We ran rev-vdW-DF2//r2SCAN+rVV10 on the reaction HfCl4 → HfCl3* + Cl* at a full inhibitor layer of 1,3-diisopropylimidazol-2-ylidene (bound by IiPr → C9H15N2* + ½ H2; 1.3 per nm²) on clean (110) surface of tungsten (A = 1.48 nm² per cell) (remark: not checked against measurements) and found that its ETS relative to the separated reactants is -2.04 eV, its activation energy from the adsorbed state is 0.02 eV, its shift of the transition-state energy by the inhibitor, inhibited less uninhibited surface, each at its best site is 0.58 eV and its reaction energy to the adsorbed products, relative to the separated reactants is -2.26 eV.

We ran ωB97M-V//r2SCAN+rVV10 on the reaction O-H* + Hf(MeCp)2Me(OMe) → O-Hf(MeCp)2(OMe)* + CH4 (Hf(MeCp)2Me(OMe) = methoxo(methyl)bis(methylcyclopentadienyl)hafnium) at a full inhibitor layer of butylphosphonic acid (bound by BuPO3H2 + OH* → PC4H10O3* + H2O; 3.4 per nm²) on a-SiO2 slab with 4.1 surface OH per nm² (A = 1.45 nm² per cell) (remark: not checked against measurements; from a constrained structure, not a true saddle; one patch of a glass that a learned potential made; the slab has a lower form) and found that its ETS relative to the separated reactants is 3.43 eV, its activation energy from the adsorbed state is 4.59 eV and its shift of the transition-state energy by the inhibitor, inhibited less uninhibited surface, each at its best site is 4.04 eV.

When the reaction O-H* + Ru(PhEt)(Et-chd) → O-Ru(PhEt)(Et-chd·H)* (Ru(PhEt)(Et-chd) = (1-ethyl-1,4-cyclohexadiene)(ethylbenzene)ruthenium) on Cu2O(100) with 5.6×10¹⁴ cm⁻² bridging OH (copper native oxide model) (A = 1.43 nm² per cell) is calculated with rev-vdW-DF2//r2SCAN+rVV10 (remark: r2SCAN+rVV10 missed its lab check on barriers; a lower path may exist), the ETS relative to the separated reactants is 0.71 eV.

We ran optB88-vdW//r2SCAN+rVV10 on the reaction O-H* + MoCl5 → O-MoCl4* + HCl at a full inhibitor layer of (dimethylamino)trimethylsilane (bound by SiMe3(NMe2) + H* → SiC3H9* + C2H7N; 2.7 per nm²), less one molecule per cell, on a-WO3 surface (4.1 OH nm⁻²) representing the native oxide of tungsten (A = 1.46 nm² per cell) (remark: not checked against measurements; from a constrained structure, not a true saddle; may be too low, as electrons probably enter the slab's coarsely sampled conduction band; one patch of a glass that a learned potential made) and found that its ETS relative to the separated reactants is 0.51 eV, its activation energy from the adsorbed state is 1.51 eV and its shift of the transition-state energy by the inhibitor, inhibited less uninhibited surface, each at its best site is 0.89 eV.

We ran ωB97M-V//r2SCAN+rVV10 on the reaction O-H* + Hf(MeCp)2Me(OMe) → O-Hf(MeCp)2Me* + MeOH (Hf(MeCp)2Me(OMe) = methoxo(methyl)bis(methylcyclopentadienyl)hafnium) at a full inhibitor layer of trimethoxy(propyl)silane (bound by Si(nPr)(OMe)3 + H* → SiC5H13O2* + CH4O; 2.5 per nm²), less one molecule per cell, on a-HfO2 slab with 6.7 surface OH per nm² (A = 1.19 nm² per cell) (remark: not checked against measurements; from a constrained structure, not a true saddle; one patch of a glass that a learned potential made; the products lie above the transition state) and found that its ETS relative to the separated reactants is 0.31 eV and its shift of the transition-state energy by the inhibitor, inhibited less uninhibited surface, each at its best site is 1.06 eV.

When the reaction PhPO3H2 → C6H6O3P* + H* (by O-H scission; PhPO3H2 = phenylphosphonic acid) on amorphous Al2O3 with 7.2 OH per nm² (1.11 nm² cell) is calculated with r2SCAN+rVV10 (remark: this method missed its lab check on barriers; a lower path may exist; one patch of a glass that a learned potential made; other bonds change too; the slab has a lower form), the ETS relative to the separated reactants is -1.71 eV.

When the reaction Sc-O + H2O → Sc-OH + H-O of one molecule with one Sc-O bond in amorphous Sc2O3 (at one 2.31 Å bond picked as typical, with the attacked Sc bonded to 7 O, and the leaving O to 4 Sc at angles of 90°, 100° and 132° to the bond) is calculated with r2SCAN on r2SCAN+rVV10 geometries (remark: barely checked against measurements; a learned potential made the glass; other bonds change too; probably about 0.2 eV too low, to judge by coupled cluster on molecules; the search is unsure in glasses with a metal; a higher saddle may lie on the way), the relative TS energy ΔETS (w.r.t. the gas-phase reactant and guest-free glass) is 1.86 eV.

When the reaction Si-O + H2O → Si-OH + H-O of one molecule with one Si-O bond in a-CaMgSi2O6 (at one 1.61 Å bond between the attacked Si (bonded to 4 O) and the leaving O (bonded to 1 Si and 3 Ca, at 94°, 105° and 136° to the bond), selected for its low transition state) is calculated with PBE0-D3(BJ) on r2SCAN+rVV10 geometries (remark: barely checked against measurements; a learned potential made the glass; other bonds change too; probably about 0.2 eV too low, to judge by coupled cluster on molecules; the search is unsure in glasses with a metal; the highest of 2 saddles; the attacked bond doesn't fully break), the relative TS energy ΔETS (w.r.t. the gas-phase reactant and guest-free glass) is 0.23 eV.